Simulation summary

1. NiCoRuV in Pmmm, #47: r²SCAN (remark: doubtful) DOS near E_F (about ±0.2 eV) 0.579 states/eV per atom, mean Fermi velocity ⟨v_F⟩ 3.890 10⁵ m/s, spin polarisation of the electronic states near the Fermi level -41.17 %, largest single-site spin moment (m_max) 1.630 μB, atomic orbital magnetic moment (most magnetic element) 0.063 μB
2. Au₂VNb₂ in I4/mmm, #139: r²SCAN DOS near E_F (about ±0.2 eV) 0.733 states/eV per atom